DFT results

Ba₂Cu₃AgO₄ (C2/m) by r2SCAN+rVV10 (remark: doubtful: it includes the strain energy of another functional's geometry) → BaAg₂O₂–BaCu₂O₂ mixing energy (I41/amd endmembers as reference) -3.261 meV per atom
InNiSb (F4̄3m), neutral V_In defect, calculated in a cell of 24 atoms by r2SCAN → average outward displacement of the defect's nearest neighbors 0.062 Å, largest displacement of a host atom 0.112 Å